compound	system	theory	remark	zero-point correction to the activation energy of diffusion [eV]
an extra Ar atom in amorphous MoN	mean over cells	r2SCAN	not checked against measurements; the glass itself settled at a site, which makes this unsure; a saddle's energy may be too low, if the glass itself settled; a most stable site has a host atom moved to another place, and a lower one may have been missed; leaves out a cell with no converged saddle; a learned potential made the glass	0.02